Simulation summary

Task: estimate the r2SCAN+rVV10 result for the reaction O-[C5H13O2Si]* + HfCl4 → O-HfCl3* + [C5H13O2Si]Cl at a full inhibitor layer of trimethoxy(propyl)silane (bound by Si(nPr)(OMe)3 + H* → SiC5H13O2* + CH4O; 2.8 per nm²), less one molecule per cell, on amorphous SiO2 with 4.1 OH per nm² (1.45 nm² cell) (remark: not checked against measurements; an unconfirmed saddle; one patch of a glass that a learned potential made; the slab has a lower form).
Answer: TS energy relative to separated reactants 0.80 eV and activation barrier relative to the adsorbed state 2.07 eV

Q: What does r2SCAN give for a Zn atom (bonded to 4 O and 1 H; to 4 O without the defect; 1.88 Å from the defect) at an O vacancy holding one H (charge -1; as H on metal; the missing O was bonded to 1 In, 1 Ga and 1 Zn; nearest metals Ga at 1.8 Å, Zn at 2.1 Å, In at 2.6 Å, Zn at 2.7 Å and Zn at 3.3 Å) in InGaZnO4 in the amorphous state (remark: such values missed their lab check; a learned potential made the glass; it may ionize in a larger cell; metals trap two of the electrons, and in HSE06 such forms are almost never as stable as charge +1; includes a lasting rearrangement of the glass)?
A: The ⁶⁷Zn quadrupolar coupling constant C_Q is 31.1 MHz and the electric-field-gradient (EFG) asymmetry η is 0.39.

Task: estimate the PBEsol ΔSCF on r2SCAN+rVV10 geometries result for a surface Hf atom (bonded to 6 O and H, and to Si of the adsorbate; 0.8 Å below the adsorbate-free surface's top heavy atom) beside reacted Si2H6 (split into SiH3 (on O) and SiH3 (on Hf)) on bare monoclinic HfO2(-111) (coverage 0.76 per nm²) (remark: its lab check passed, but had no case like this; other products may be lower; less sure for a transition metal in a compound).
Answer: Hf 4f7/2 CLS relative to the substrate component -0.17 eV

Task: estimate the r2SCAN+rVV10 result for Mo(C6H6)2/H(1 ML, fcc)/Ru(0001) (molecular adsorbate, areal density 0.99 nm⁻²).
Answer: closest-contact distance between adsorbate H and surface Ru atoms not bonded to each other 2.94 angstrom

Task: estimate the optB88-vdW//rev-vdW-DF2 result for the reaction NCCHO* → HCO* + CN* on Cu(111) (remark: the same calculation in rev-vdW-DF2 missed its lab check).
Answer: transition-state energy relative to the adsorbed reactant 0.77 eV and transition-state energy relative to the gas-phase reactant 0.08 eV

Q: What does ωB97M-V/SMD//B3LYP-D4 give for the aqueous cleavage of the Ge-O bond of GeCl(OH)2-OGeH3 (a cluster model of GeO2) by OH⁻ (3 further explicit waters, etchant at 1 mol/L, associative path) (remark: this method missed its lab check)?
A: The gas-phase electronic term ΔE‡_gas of the Gibbs energy of activation at 25 °C is 76.6 kJ/mol, the implicit solvation term in ΔG‡ (25 °C) is -1.2 kJ/mol, the vibrational zero-point term in the activation Gibbs energy at T = 25 °C is -16.8 kJ/mol, the thermal enthalpy correction to ΔG‡ (excluding ZPE) at 25 °C is -2.3 kJ/mol and the ΔG‡ − ΔH‡ at 25 °C (entropic term, −TΔS‡) is 4.2 kJ/mol.